DFT results

compound	space group	system	theory	remark	result
Ga<sub>4</sub>P<sub>3</sub>As	Cc, No. 9	neutral hydrogen at an interstitial site (H<sub>i</sub>), 32-atom cell	r²SCAN	-	largest shift of a host atom 0.518 Å
BaAuP	P6<sub>3</sub>/mmc, No. 194	-	r²SCAN	-	density of states within about 0.4 eV of the Fermi level 0.125 states/eV per atom
YSc<sub>2</sub>Ga<sub>3</sub>N<sub>6</sub>	C2/m, No. 12	neutral gallium monovacancy (VGa) (site 1 of 2), 36-atom cell	r²SCAN	doubtful: the moment doesn't fit the electron count, so bands are partly filled on this k-mesh	net spin moment of the cell 2.755 μB; largest spin moment on one atom 0.379 μB
UNi4Al	F-43m	neutral Ni-on-Al antisite, 24-atom cell	r²SCAN	-	density of states within about 0.4 eV of the Fermi level 1.255 states/eV per atom